Computed values

Task: estimate the HSE06 on r²SCAN geometries result for an O atom (bonded to 2 In and 1 Ga; 3.76 Å from the defect) at an O vacancy holding one H (charge -1; as H on metal; the missing O was bonded to 2 In and 1 Zn; nearest metals In at 1.6 Å, In at 1.8 Å, Zn at 2.2 Å, Zn at 2.6 Å and In at 3.4 Å) in InGaZnO4 in a low-density amorphous state at 5.24 g/cm³ (remark: such values missed their lab check; a learned potential made the glass; metals trap two of the electrons, and in HSE06 such forms are almost never as stable as charge +1).
Answer: C_Q(¹⁷O) 6.78 MHz